Calculated properties

Within MACE-MPA-0 (machine-learned potential), Rb$_7$LiO$_4$ [No. 215] (remark: doubtful: the cell and its end members may not have kept one structure) is found to have an energy of mixing from Li2O and Rb2O in the Fm-3m structure of 141.3 meV/atom.
Rb$_5$Li$_3$O$_4$ [No. 215] was studied in DFT (r2SCAN) (remark: doubtful: the cell and its end members may not have kept one structure), where its energy of mixing from Li2O and Rb2O in the Fm-3m structure equals 450.6 meV/atom.